Computed values

According to r2SCAN+rVV10, Pd₁₄MnNb in P4/mmm has a density of electronic states g(E) within roughly 0.4 eV on either side of the Fermi level of 0.923 states/eV per atom, a spin polarisation of the electronic states near the Fermi level of -5.82 % and a maximum site-projected spin moment of 4.231 Bohr magnetons.

According to DFT-PBEsol, a neutral vacant tantalum site (site 1 of 2) in Ru₇Nb₂Ta₂Ti₃ in Pm (supercell size: 28 atoms) has a density of electronic states g(E) within roughly 0.4 eV on either side of the Fermi level of 0.624 states/eV per atom.